| Crystal | Space group | System | Method | Remark | Result |
|---|---|---|---|---|---|
| orthorhombic Ag<sub>2</sub>Mn<sub>3</sub>Rh | #38 | - | DFT-PBEsol | not the ground state | mean density of states in a window of roughly ±0.2 eV centred on E<sub>F</sub> 0.748 states/eV per atom; spin polarization ratio near the Fermi energy -42.14 %; largest single-site spin moment (m<sub>max</sub>) 3.776 μ_B |
| tetragonal scandium disilicide | #139 | - | r2SCAN-L | - | mean density of states in a window of roughly ±0.2 eV centred on E<sub>F</sub> 0.937 states/eV per atom; mean Fermi velocity ⟨v<sub>F</sub>⟩ 4.135 10⁵ m/s; total energy with respect to the Cmcm structure 272.4 meV atom⁻¹ |
| tetragonal Cd<sub>2</sub>ZrSb | #119 | - | DFT (LDA) | - | mean density of states in a window of roughly ±0.2 eV centred on E<sub>F</sub> 0.504 states/eV per atom; mean Fermi velocity ⟨v<sub>F</sub>⟩ 4.281 10⁵ m/s |
| La4CuAg5 | Amm2 | - | DFT (r2SCAN) | - | mean density of states in a window of roughly ±0.2 eV centred on E<sub>F</sub> 0.828 states/eV per atom; G<sub>VRH</sub> 13.11 GPa; aggregate Young's modulus Y (VRH) 36.28 GPa; Poisson's ratio (Voigt–Reuss–Hill average) 0.384; longitudinal wave velocity of the polycrystalline aggregate 3.054 km/s; transverse acoustic velocity v<sub>T</sub> in polycrystalline form 1.324 km/s |
| Mn2FeCoC4 | I-4 | -3.6% uniaxial strain along [001] | SOGGA | - | mean density of states in a window of roughly ±0.2 eV centred on E<sub>F</sub> 0.463 states/eV per atom; spin polarization ratio near the Fermi energy -83.72 %; largest single-site spin moment (m<sub>max</sub>) 0.701 μ_B |
| hexagonal PbZnMg | #194 | - | DFT (r2SCAN) | - | mean density of states in a window of roughly ±0.2 eV centred on E<sub>F</sub> 0.363 states/eV per atom |
| rhombohedral Al<sub>4</sub>CuIr<sub>2</sub> | #166 | +1.5% (0001) biaxial strain, out-of-plane dimension fixed | optB88-vdW | - | mean density of states in a window of roughly ±0.2 eV centred on E<sub>F</sub> 0.260 states/eV per atom |
| tetragonal GaHgMn<sub>2</sub> | #123 | fixed Mn<sub>2</sub>ZnGa cell | DFT-PBEsol | - | mean density of states in a window of roughly ±0.2 eV centred on E<sub>F</sub> 0.429 states/eV per atom; mean Fermi velocity ⟨v<sub>F</sub>⟩ 3.650 10⁵ m/s; spin polarization ratio near the Fermi energy -35.48 %; largest single-site spin moment (m<sub>max</sub>) 2.490 μ_B |
| VCu2Ge | I4/mmm | - | MS-PBEl | - | mean density of states in a window of roughly ±0.2 eV centred on E<sub>F</sub> 0.813 states/eV per atom; mean Fermi velocity ⟨v<sub>F</sub>⟩ 3.655 10⁵ m/s |
| CoPt2Cu | P4/mmm | - | hybrid DFT (HSE06) | - | mean density of states in a window of roughly ±0.2 eV centred on E<sub>F</sub> 0.332 states/eV per atom; spin polarization ratio near the Fermi energy -27.09 %; largest single-site spin moment (m<sub>max</sub>) 2.394 μ_B |
| cubic Zn<sub>4</sub>NiY | #216 | - | DFT (r2SCAN) | - | mean density of states in a window of roughly ±0.2 eV centred on E<sub>F</sub> 0.629 states/eV per atom |
| RuNiAg2Al6 | Amm2 | - | DFT-PBEsol | - | mean density of states in a window of roughly ±0.2 eV centred on E<sub>F</sub> 0.341 states/eV per atom |
| TiV2CrC4 | R3m | on the lattice of ZrV2CrC4 | DFT (r2SCAN) | - | mean density of states in a window of roughly ±0.2 eV centred on E<sub>F</sub> 0.404 states/eV per atom; spin polarization ratio near the Fermi energy 15.36 %; largest single-site spin moment (m<sub>max</sub>) 2.367 μ_B |
| monoclinic In<sub>2</sub>Ba<sub>3</sub>Ge<sub>4</sub> | #12 | - | DFT-PBEsol | - | mean density of states in a window of roughly ±0.2 eV centred on E<sub>F</sub> 0.148 states/eV per atom |
| Ba2Pt3CuSn4 | P-4m2 | +4.5% uniaxial strain along [001], other dimensions held | DFT (r2SCAN) | - | mean density of states in a window of roughly ±0.2 eV centred on E<sub>F</sub> 0.511 states/eV per atom; tension-positive uniaxial stress 4.607 GPa |
| tetragonal CuNi<sub>3</sub>Fe<sub>2</sub> | #123 | +0.75% isotropic strain within the (110) plane | DFT-PBEsol | - | mean density of states in a window of roughly ±0.2 eV centred on E<sub>F</sub> 0.750 states/eV per atom; spin polarization ratio near the Fermi energy -39.71 %; largest single-site spin moment (m<sub>max</sub>) 2.523 μ_B; strain-induced change in total energy 0.799 meV atom⁻¹; average in-plane stress (tensile positive) 1.546 GPa |